Calculated properties

RbK3N4F2 (space group Cm), at 15 GPa by LDA → density of states within about 0.2 eV of the Fermi level 0.303 states/eV per atom
LuMo5 (space group P4/mmm), +0.5% uniaxial strain along [100] by r²SCAN → density of states within about 0.2 eV of the Fermi level 0.729 states/eV per atom, energy relative to the unstrained cell 0.373 meV/atom, uniaxial stress, positive in tension 1.457 GPa